First-principles data

Crystal, System, Theory, Remark, Adsorption energy E_ads (negative = exothermic) [eV]
"AlEt3 adsorbed on dried amorphous SiO2, with strained, exposed Si and 1.4 free OH per nm²", "coverage 0.69 per nm², intact", HSE06-D3//r²SCAN+rVV10, "the same calculation in r2SCAN+rVV10 missed its lab check; one small patch, and a learned potential made the glass; counts from the monomer, though the vapour can be largely dimers; the surface is metastable, as it has a lower form; at best metastable, as a reacted form is lower in r2SCAN+rVV10", -1.27